Simulation summary

| formula | space group | case | theory | result |
|---|---|---|---|---|
| KNaLiAs (potassium sodium lithium arsenide) | Pmn21 | - | HSE06 | theoretical Eg^dir 0.95 eV |
| Pt2ThSe4 (platinum thorium selenide) | P4/mnc | - | Meep, on r2SCAN with the gap of HSE06 | wire-grid extinction ratio (ER) at λ = 248 nm 33.4 dB; 248 nm transmittance as a wire-grid polarizer 44 % |
| CsLa2ZnTe4I | I4/mcm | temperature: 900, bands: hse06, doping: 19 | Boltzmann transport at a constant relaxation time (r2SCAN's bands fitted to HSE06's, with spin-orbit coupling) | thermoelectric power from the band structure alone for 10¹⁹ holes/cm³ at 900 K 447 uV/K; m*_cond (10¹⁹ holes/cm³, 900 K) 0.97 m₀; complexity factor at 900 K under 10¹⁹ cm⁻³ hole doping 1.2; maximum p-type power factor at 900 K (τ = 10 fs) 21.7 μW/(cm K²); p-type PF_max (best axis, 900 K, τ = 10 fs) 32.8 μW/(cm K²); best-to-worst-axis S²σ ratio at 900 K, at the hole concentration that maximizes the best-axis S²σ 2.0 |
| L12 Co3Ta | Pm-3m | - | r2SCAN | maximum magnetic moment on an individual atom 0.84 μ_B; magnetisation μ0M 0.45 T; absolute value of the spin polarization at EF 92 %; energy of the lowest non-ferromagnetic order relative to the ferromagnetic state 25 meV per magnetic atom |